Calculated properties

Q: What does ωB97X-D3(BJ) give for the gas-phase addition Mo((CH3)3CN)2Cl2 + HCl → Mo((CH3)3CNH)((CH3)3CN)Cl3?
A: The Hirshfeld charge q_Mo in reactant 1 is 0.70 e, the d(H–Cl) of the reacting bond in the second reactant is 1.28 angstrom and the H-Cl Mayer BO (reacting bond, reactant 2) is 0.99.